When TiCl4* on Al3Ti(110) (Al-terminated) with 17.1 H per nm² pre-adsorbed (1.4 nm² of surface per periodic cell) is calculated with r2SCAN+rVV10//rev-vdW-DF2 (remark: the same calculation in rev-vdW-DF2 missed its lab check on clean surfaces; an adsorbed state may be short-lived; the search may have missed a lower arrangement of the layer; it binds differently on the clean surface), the coverage-induced change in adsorption energy from the clean surface (positive if weaker) is 0.88 eV. We ran rev-vdW-DF2 on C2H5 adsorbed on Ru(0001) precovered with 1.9 (Cp) per nm² (1.59 nm² cell) (remark: this method missed its lab check on clean surfaces; the clean surface's cell may differ in width) and found that its coverage-induced change in adsorption energy from the clean surface (positive if weaker) is 0.24 eV. When acac adsorbed on Al-terminated θ-CuAl2(001) precovered with 10.9 Al per nm² (1.83 nm² cell, acac: acetylacetonate) is calculated with RPBE//rev-vdW-DF2 (remark: the same calculation in rev-vdW-DF2 missed its lab check on clean surfaces; the surface itself rearranges; the layer rearranges into a higher form than its reference, and a lower one may exist; the clean surface's cell may differ in width), the coverage-induced change in adsorption energy from the clean surface (positive if weaker) is 0.51 eV. When SiH2CH3 on diazabutadiene-precovered (0.7 iPr-dad nm⁻²) Si-terminated CoSi2(111) (1.49 nm² cell, iPr-dad: 1,4-diisopropyl-1,4-diazabutadiene) is calculated with r2SCAN+rVV10//rev-vdW-DF2 (remark: the same calculation in rev-vdW-DF2 missed its lab check on clean surfaces; the clean surface's cell may differ in width), the coverage-induced change in adsorption energy from the clean surface (positive if weaker) is -0.09 eV. We ran rev-vdW-DF2 on SiH3Cl adsorbed on Co/Si-terminated CoSi(100) precovered with 3.2 Me-amd per nm² (1.56 nm² cell, Me-amd: N,N'-dimethylacetamidinate) (remark: this method missed its lab check on clean surfaces; the surface itself rearranges; the layer rearranges into a higher form than its reference, and a lower one may exist; it may split as it lands; the layer has a lower arrangement that the search missed; the clean surface's cell may differ in width) and found that its coverage-induced change in adsorption energy from the clean surface (positive if weaker) is 1.04 eV. When H2 on Ni-terminated δ-Ni2Si(100) (b < a < c setting) with 13.4 Si nm⁻² preadsorbed (1.05 nm² of surface per periodic cell) is calculated with RPBE//rev-vdW-DF2 (remark: the same calculation in rev-vdW-DF2 missed its lab check on clean surfaces; it binds differently on the clean surface), the coverage-induced change in adsorption energy from the clean surface (positive if weaker) is 0.41 eV. We ran RPBE//rev-vdW-DF2 on atomic H adsorbed on Ni/Si-terminated NiSi(111) precovered with 1.9 Me-amd per nm² (1.54 nm² cell, Me-amd: N,N'-dimethylacetamidinate) (remark: the same calculation in rev-vdW-DF2 missed its lab check on clean surfaces; the search may have missed a lower arrangement of the layer; the clean surface's cell may differ in width) and found that its coverage-induced change in adsorption energy from the clean surface (positive if weaker) is 0.08 eV. We ran RPBE//rev-vdW-DF2 on Al(CH3)2Cl* on Al/Sc-terminated Al3Sc(111) precovered with 5.2 I*/nm² (1.16 nm² of surface per periodic cell) (remark: the same calculation in rev-vdW-DF2 missed its lab check on clean surfaces; the layer rearranges into a higher form than its reference, and a lower one may exist; an adsorbed state may be short-lived) and found that its coverage-induced change in adsorption energy from the clean surface (positive if weaker) is 0.70 eV. When SiH3SiHSiH3* on NbSi2(10-12) (Si-terminated) with 16.3 F per nm² pre-adsorbed (1.53 nm² of surface per periodic cell) is calculated with optB88-vdW//rev-vdW-DF2 (remark: the same calculation in rev-vdW-DF2 missed its lab check on clean surfaces; the surface itself rearranges; the layer rearranges into a lower form than its reference; an adsorbed state may be short-lived; the layer has a lower arrangement that the search missed; may include a further rebuilding of the surface), the coverage-induced change in adsorption energy from the clean surface (positive if weaker) is 0.68 eV. We ran r2SCAN+rVV10//rev-vdW-DF2 on TiI4 adsorbed on Al-terminated γ-TiAl(110) precovered with 6.6 C2H5 per nm² (1.37 nm² of surface per periodic cell) (remark: the same calculation in rev-vdW-DF2 missed its lab check on clean surfaces; the surface itself rearranges; the energy of spin polarization is rev-vdW-DF2's; the program warned about an electronic state; may include a further rebuilding of the surface; the slab's lower magnetic state isn't used; it binds differently on the clean surface) and found that its coverage-induced change in adsorption energy from the clean surface (positive if weaker) is 0.26 eV. We ran r2SCAN+rVV10//rev-vdW-DF2 on Mo(PhEt)2 adsorbed on Mo(321) precovered with 7.8 O per nm² (1.67 nm² cell, PhEt: ethylbenzene) (remark: the same calculation in rev-vdW-DF2 missed its lab check on clean surfaces; a pose with a barely broken bond is lower; an adsorbate's ring lies on the surface, and has nearly left its metal; an adsorbed state may be short-lived; it binds differently on the clean surface) and found that its coverage-induced change in adsorption energy from the clean surface (positive if weaker) is 3.32 eV. We ran r2SCAN+rVV10//rev-vdW-DF2 on atomic H adsorbed on Al-terminated RuAl(100) precovered with 1.9 chd per nm² (1.61 nm² cell, chd: 1,3-cyclohexadiene) (remark: the same calculation in rev-vdW-DF2 missed its lab check on clean surfaces; the program warned about an electronic state; the clean surface's cell may differ in width) and found that its coverage-induced change in adsorption energy from the clean surface (positive if weaker) is -0.29 eV.